crystal & space group & system & functional & remark & result \\
\hline
ordered MoS$_{0.5}$Te$_{1.5}$ & C2/m & nanosheet, 3 monolayers & r2SCAN & doubtful & E$_{vac}$ − E$_{CBM}$ 4.32 eV \\
delafossite PtCoO$_2$ & - & antimony replacing cobalt ($\mathrm{Sb_{Co}}$), sublattice concentration 1/7 & HSE06 & - & mean density of states in a window of roughly ±0.4 eV centred on E$_F$ 0.329 states/eV per atom \\
Zr$_2$TaSnSe$_8$ & Pm & nanosheet, 1-layer & r2SCAN+D3(BJ) & - & E$_{form}$ -1.01 eV/atom \\
Hf$_5$S$_8$ & R$\bar{3}$m & chlorine replacing sulfur ($\mathrm{Cl_{S}}$) (3-fold site), sublattice concentration 1/16 & r2SCAN & - & lattice parameter a 7.179 angstrom; lattice parameter c 17.72 angstrom; mean distance between the dopant and its 3 nearest neighbours 2.660 angstrom; atomic volume change ΔΩ/Ω$_0$ 0.209 % \\
K2VBr6 & Fm-3m & - & r2SCAN+SOC & - & largest on-site spin moment 1.226 μB; max. abs. orbital moment on a single atom 0.102 μB \\
Sc$_2$PdAg(110) surface & Fm$\bar{3}$m & 4.7 Å slab & PBEsol & - & surface energy per unit area 1.23 J m⁻² \\
ordered InTe$_{0.5}$Se$_{0.5}$ & P3m1 & neutral indium vacancy ($\mathrm{V_{In}}$) (site 3 of 4), supercell size: 32 atoms, reference: pure elements & rev-vdW-DF2 & - & energy of formation 1.83 eV \\
LaAg2CdIn & P4/mmm & - & revTPSS & - & mean density of states in a window of roughly ±0.4 eV centred on E$_F$ 0.706 states/eV per atom \\
TiTaSi4 & F222 & neutral Ti vacancy, 36-atom cell, from the pure elements & PBEsol & - & energy of formation 4.02 eV \\
D022 vanadium trialuminide & - & tantalum replacing aluminum ($\mathrm{Ta_{Al}}$) (site 2 of 2), sublattice concentration 1/27 & r2SCAN & - & mean density of states in a window of roughly ±0.4 eV centred on E$_F$ 0.341 states/eV per atom \\
Ca$_3$PdAg$_2$ & P4/mmm & neutral calcium vacancy ($\mathrm{V_{Ca}}$) (14-fold site), supercell size: 24 atoms, reference: pure elements & r2SCAN & doubtful & energy of formation 1.38 eV \\
Ti3Co2Ni & C2/c & - & r2SCAN & - & average nearest-neighbor distance around Co (CN = 11) 2.642 angstrom; average nearest-neighbor distance around Ni (CN = 11) 2.621 angstrom \\
LaRhP(110) surface & I4$_1$md & 7.2 Å slab & MS-PBEl & - & mean density of states in a window of roughly ±0.2 eV centred on E$_F$ 0.461 states/eV per atom \\
AlB$_5$N$_6$ & P3m1 & gallium replacing boron ($\mathrm{Ga_{B}}$) (site 5 of 5), Ga doping level: 20% & HSE06 & - & calculated maximum gap around the Fermi energy 3.984 eV; calculated E$_{LUMO}$ − E$_{HOMO}$ 3.984 eV \\
cubic barium fluoride & Fm$\bar{3}$m & cesium replacing barium ($\mathrm{Cs_{Ba}}$), sublattice concentration 1/8 & WC & doubtful: it includes the strain energy of another functional's geometry & substitution energy 6.73 eV \\
RbMgSb(100) surface & P4/nmm & 7.3 Å slab & LDA & - & E$_{vac}$ − E$_{VBM}$ 3.80 eV \\